compound & system & functional & remark & result \\
\hline
amorphous Al2O3 surface at a coverage of 7.2 OH per nm² & surface Al atom (bonded to 4 O; 3.0 Å below the adsorbate-free surface's top heavy atom) beside reacted W(NtBu)2(NMe2)2 (turned into C12H31N4W (with H from the slab, on O)), coverage 0.45 per nm² & HSE06 ΔSCF on r2SCAN+rVV10 geometries & its lab check passed, but had no case like this; one small patch, and a learned potential made the glass; the surface is metastable, as it has a lower form; other products may be lower & ΔBE(Al 2p3/2) vs. the substrate peak 0.16 eV \\
clean RuAl(110) surface & surface Al atom (bonded to 6 Ru and 3 Al, and to 2 C of the adsorbate; 0.3 Å below the adsorbate-free surface's top heavy atom) beside intact adsorbed NiCp2, coverage 1.00 per nm² & PBEsol ΔSCF on r2SCAN+rVV10 geometries & its lab check passed, but had no case like this; partly dissociated, with a bond stretched by over 18% & ΔBE(Al 2p3/2) vs. the substrate peak 0.27 eV \\
amorphous SiO2 surface at a coverage of 4.1 OH per nm² & Al atom (in C2H6Al; bonded to 2 C, and to 2 O of the surface) of reacted AlMe3 (split into C2H6Al (on O) and CH3 (on Si)), coverage 0.69 per nm² & PBEsol ΔSCF on r2SCAN+rVV10 geometries & not checked against measurements; one small patch, and a learned potential made the glass; the surface is metastable, as it has a lower form; other products may be lower & Al 2p3/2 CLS (ref. Al bonded to 3 C in TMAl gas) -0.36 eV \\
bare NiAl(110) & surface Al atom (bonded to 6 Ni and 3 Al, and to F and C of the adsorbate; 0.1 Å above the adsorbate-free surface's top heavy atom) beside reacted hexafluorobutadiene (split into 2 × F (on Al) and C4F4 (on Al and Ni)), coverage 1.08 per nm² & r2SCAN ΔSCF on r2SCAN+rVV10 geometries & its lab check passed, but had no case like this; other products may be lower & ΔBE(Al 2p3/2) vs. the substrate peak 0.97 eV; Al 2p3/2 initial-state shift vs. the substrate line 0.96 eV; final-state (screening) contribution to the Al 2p3/2 binding energy shift from the substrate line 0.01 eV \\
silicon (100) surface (2×1) whose dimers each carry one hydrogen atom and one OH group, with all the groups on the same side of the row & Al atom (bonded to 3 C, and to O of the surface) of intact adsorbed AlEt3, coverage 0.85 per nm² & HSE06 ΔSCF on r2SCAN+rVV10 geometries & not checked against measurements & Al 2p3/2 binding energy shift with respect to Al bound to 3 C in gas-phase triethylaluminum -2.43 eV \\
non-crystalline Si3N4 functionalized with NH2 at 4.3 groups/nm² and NH at 4.3 groups/nm² & Al atom (bonded to O and 2 C, and to N of the surface) of intact adsorbed AlMe2(OiPr), coverage 0.86 per nm² & PBEsol ΔSCF on r2SCAN+rVV10 geometries & not checked against measurements; one small patch, and a learned potential made the glass; the surface is metastable, as it has a lower form & relative Al 2p3/2 binding energy (zero at Al bonded to O and 2 C in gas-phase Me2AlOiPr) -2.64 eV \\
clean AlN(10-10) surface & surface Al atom (bonded to 3 N, and to C of the adsorbate; 0.1 Å above the adsorbate-free surface's top heavy atom; one of 2 alike) beside reacted InMe3 (split into CH3In (on N) and 2 × CH3 (on Al)), coverage 1.08 per nm² & r2SCAN ΔSCF on r2SCAN+rVV10 geometries & its lab check passed, but had no case like this; other products may be lower & ΔBE(Al 2p3/2) vs. the substrate peak 0.01 eV; Al 2p3/2 initial-state shift vs. the substrate line -0.07 eV; final-state (screening) contribution to the Al 2p3/2 binding energy shift from the substrate line 0.08 eV \\
bare NiSi(010), in the setting Pnma, whose b is the shortest axis & Al atom (in AlCl2; bonded to 2 Cl, and to 2 Si of the surface) of reacted AlMeCl2 (split into AlCl2 (on Ni and Si) and CH3 (on Si)), coverage 0.89 per nm² & r2SCAN ΔSCF on r2SCAN+rVV10 geometries & not checked against measurements; the thin slab distorts; the surface is metastable, as it has a lower form; other products may be lower & core-level Al 2p3/2 binding-energy shift (relative to Al bonded to C and 2 Cl in gaseous AlMeCl2, after adding the adsorbate-free surface's work function) -3.75 eV; initial-state part of the Al 2p3/2 shift (relative to Al bonded to C and 2 Cl in gaseous AlMeCl2, after adding the adsorbate-free surface's work function) -0.47 eV; final-state (screening) part of the Al 2p3/2 shift (relative to Al bonded to C and 2 Cl in gaseous AlMeCl2, after adding the adsorbate-free surface's work function) -3.28 eV \\